Computed values

niobium oxide arsenate (P4/nmm, No. 129) by DFT-r2SCAN (remark: doubtful) => hole effective mass (harmonic mean over directions) 2.457 m_0
CuCoTiO₄ (Imma, No. 74) by DFT-PBEsol (remark: doubtful) => hole effective mass (harmonic mean over directions) 3.670 m_0
Mg3CdZn4O8 (Pm), +1.5% shear strain between [001] and [010] by r²SCAN+D3(BJ) => hole effective mass (harmonic mean over directions) 0.817 m_0
Sn₃GeSi₂N₈ (Pm, No. 6) by DFT (LDA) (remark: doubtful) => hole effective mass (harmonic mean over directions) 1.548 m_0
rutile stannic oxide (P4₂/mnm, No. 136), biaxially strained by +0.8% in the (001) plane by PBE+D3(BJ) => hole effective mass (harmonic mean over directions) 1.458 m_0, E_strain 1.180 meV/atom, avg. in-plane stress (+ = tension) 2.170 GPa
Li₈S₃O (Pm3̄m, No. 221), biaxially strained by +0.75% in the (001) plane by PBEsol+D3(BJ) (remark: doubtful) => hole effective mass (harmonic mean over directions) 0.746 m_0
CaBaSn2O6 (P4/mmm) by DFT-r2SCAN (remark: doubtful) => hole effective mass (harmonic mean over directions) 1.112 m_0
aluminium niobate (P4̄m2, No. 115) by DFT-r2SCAN (remark: doubtful) => hole effective mass (harmonic mean over directions) 1.060 m_0
LaYSc₂O₆ (R32, No. 155) by DFT-r2SCAN => hole effective mass (harmonic mean over directions) 0.843 m_0
Sr₂Ca₂As₂O (Cmm2, No. 35), biaxially strained by +1% in the (100) plane by DFT-PBEsol => hole effective mass (harmonic mean over directions) 0.340 m_0, E_strain 1.603 meV/atom, avg. in-plane stress (+ = tension) 1.094 GPa
BaSr₂Ti₃O₉ (P3̄m1, No. 164) by DFT (LDA) => hole effective mass (harmonic mean over directions) 1.123 m_0
TiWO5 (Pm), +2% biaxial strain in the (001) plane by DFT-PBEsol => hole effective mass (harmonic mean over directions) 2.001 m_0, E_strain 12.79 meV/atom, avg. in-plane stress (+ = tension) 8.811 GPa
ordered Sn₀.₅Si₀.₅O₂ (C2, No. 5), [001] axis strained uniaxially by +3% by DFT-PBEsol (remark: doubtful) => hole effective mass (harmonic mean over directions) 5.779 m_0
3C-SiC (F-43m) by GLLB-SC => hole effective mass (harmonic mean over directions) 0.348 m_0 [experiment: hole mass 0.45 m_e (3C)]
Y₂NAs (P3m1, No. 156) by DFT-PBEsol => hole effective mass (harmonic mean over directions) 1.304 m_0
ordered Si₀.₃Ge₀.₇ (R3m, No. 160) by DFT-PBEsol => hole effective mass (harmonic mean over directions) 0.090 m_0
CdSn₂ZnO₄ (P4/nmm, No. 129) by r²SCAN+D3(BJ) => hole effective mass (harmonic mean over directions) 0.601 m_0
scandium aluminate (R32, No. 155) by AM05 (remark: doubtful) => hole effective mass (harmonic mean over directions) 1.764 m_0
Mg₂CdZnO₄ (P4/mmm, No. 123) by DFT (LDA) (remark: doubtful) => hole effective mass (harmonic mean over directions) 0.646 m_0
Mg₂CdIn₂SiO₈ (Cm, No. 8), biaxially strained by +1.6% in the (001) plane by DFT-PBE (remark: doubtful) => hole effective mass (harmonic mean over directions) 2.494 m_0
BaSrHfTiO₆ (Pmmm, No. 47) by LAK (remark: doubtful) => hole effective mass (harmonic mean over directions) 1.371 m_0
GaAl₂N₃ (Cm, No. 8), [100] axis strained uniaxially by -2.4% by DFT-PBE => hole effective mass (harmonic mean over directions) 0.630 m_0, E_strain 5.867 meV/atom, longitudinal stress in uniaxial tension (+) or compression (−) -7.013 GPa
SiWO₅ (Pm, No. 6) by GLLB-SC (remark: doubtful) => hole effective mass (harmonic mean over directions) 5.765 m_0
lanthanum aluminum oxide (Imma, No. 74), -3% biaxial (001) strain at constant perpendicular cell length by DFT (LDA) => hole effective mass (harmonic mean over directions) 0.951 m_0